{"compound": "Mg6ZnIn2", "space_group": "P42/mnm", "method": "DFT (r2SCAN)", "mean interband ε2 from 800 to 2500 nm": 62}
{"compound": "Be₄OsHf", "space_group": "F-43m", "method": "r2SCAN with spin–orbit coupling", "valence spin splitting [meV]": 36, "valence spin splitting coefficient α [eV Å]": 0.18, "conduction spin splitting [meV]": 66}